Simulation summary

Calculations on L12 Fe3Ga [Pm-3m] (+4.5% shear strain between [001] and [110]) with vdW-DF-cx yield a density of states within about 0.2 eV of the Fermi energy of 0.571 states/eV per atom, an average electron speed at the Fermi level of 2.650 10⁵ m/s, a spin polarization P close to the Fermi level of -5.94 %, a maximum local spin moment of 2.303 μB, an E$_{strain}$ of 9.731 meV per atom and a shear stress component of 5.926 GPa. As measured, unstrained Fe3Ga (Fm-3m) has an ordered moment of 2.18 μB (for Fe, 298 K, site D).
With PET-MAD-S 1.6 (machine-learned potential), we obtain for ScInAl$_2$N$_4$ [P$\bar{4}$m2, no. 115] (ε$_{biax}$ = -1.2% in the (100) plane) an E$_{strain}$ of 4.023 meV per atom and a direction-averaged in-plane stress σ$_{ip}$ (positive for tension) of -4.309 GPa.
Calculations on CsNaPH [P3m1, no. 156] (P = 2 GPa) with HSE06 hybrid DFT yield a calculated lowest direct band-gap energy E$_{dir}$ of 2.351 eV.
With HSE06 hybrid DFT, we obtain for Al$_5$AsSb$_4$ [I$\bar{4}$, no. 82] (P = 1 GPa) a calculated lowest direct band-gap energy E$_{dir}$ of 2.235 eV.